Calculated properties

HSE06 run on near-interfacial V_N in an amorphous Al2O3/Si3N4 bilayer, both layers amorphous, 1.2 Å deep in the a-Si3N4 layer measured from interface 2, bonded to 3 Si (remark: one site in one model; a metastable level; the defect moves or rebonds away from this site; this method missed its lab check) finished: E(0/-1) − E_V, with E_V of amorphous Al2O3 = 4.29 eV, energy from the 0/-1 transition level up to the amorphous Al2O3 CBM = 1.14 eV
HSE06 run on near-interfacial V_O defect with one F atom added, a-Al2O3 on a-SiO2, 1.7 Å into the a-SiO2 from interface 1 (remark: one site in one model; a metastable level; includes a wider rearrangement of the stack; this method missed its lab check) finished: E(0/-1) − E_V, with E_V of amorphous Al2O3 = 3.37 eV
HSE06 run on In vacancy near the interface of Al2O3 on In-terminated InP(001), 9.4 Å into the InP from interface 2, the lower cation-terminated (001) face of InP against Al2O3, at a site bonded to 4 P (remark: one site in one model; a metastable level; the defect moves or rebonds away from this site; this method missed its lab check) finished: E(0/-1) − E_V, with E_V of amorphous Al2O3 = 2.53 eV, energy from the 0/-1 transition level up to the amorphous Al2O3 CBM = 2.91 eV, (-1/-2) charge transition level above the VBM of InP = 0.84 eV, E_c − E(-1/-2), InP = 0.48 eV, E(-1/-2) − E_V, with E_V of amorphous Al2O3 = 2.06 eV, energy from the -1/-2 transition level up to the amorphous Al2O3 CBM = 3.37 eV
HSE06 run on near-interface V_O, a-Al2O3 on bixbyite In2O3(001), 4.0 Å deep in the a-Al2O3 layer measured from interface 1, bonded to 3 Al (remark: one site in one model; one charge is only metastable; includes a wider rearrangement of the stack; not converged with the cell's size; a lower structure may be missing; this method missed its lab check) finished: E(+2/0) − E_V, with E_V of amorphous Al2O3 = 3.65 eV, energy from the +2/0 transition level up to the amorphous Al2O3 CBM = 1.78 eV
HSE06 run on interstitial O atom near the interface of Al2O3 with GaN(0001), 2.9 Å into amorphous Al2O3 from interface 2 (N face, (000-1), of GaN against Al2O3), bonded to 2 Al + 1 O at charge 0 and to 4 Al at charge -2 (remark: one site in one model; a metastable level; its depth differs with its charge; this method missed its lab check) finished: E(-1/-2) − E_V, with E_V of amorphous Al2O3 = 1.89 eV, energy from the -1/-2 transition level up to the amorphous Al2O3 CBM = 3.54 eV
HSE06+D3(BJ) run on interstitial H near the interface of amorphous Al2O3 on SnO(001), depth of 4.9 Å in amorphous Al2O3 from interface 2, 1 O neighbor(s) in charge state +1, 2 Al neighbor(s) in charge state -1 (remark: one site in one model; one charge is only metastable; its depth differs with its charge; this method missed its lab check) finished: E(0/-1) − E_V, with E_V of amorphous Al2O3 = 2.32 eV, energy from the 0/-1 transition level up to the amorphous Al2O3 CBM = 3.11 eV
HSE06 run on V_As defect in the interface region of Al2O3 on In0.5Ga0.5As(110), IF 1, upper (110) In0.5Ga0.5As face against Al2O3, depth 3.1 Å in In0.5Ga0.5As, NN: 2 Ga, 2 In (remark: one site in one model; one charge is only metastable; includes a wider rearrangement of the stack; not converged with the cell's size; this method missed its lab check) finished: E(-1/-3) − E_V, with E_V of amorphous Al2O3 = 5.13 eV, energy from the -1/-3 transition level up to the amorphous Al2O3 CBM = 0.30 eV, (-2/-3) charge transition level above the VBM of In0.5Ga0.5As = 1.00 eV, E_c − E(-2/-3), In0.5Ga0.5As = -0.49 eV, E(-2/-3) − E_V, with E_V of amorphous Al2O3 = 5.08 eV, energy from the -2/-3 transition level up to the amorphous Al2O3 CBM = 0.36 eV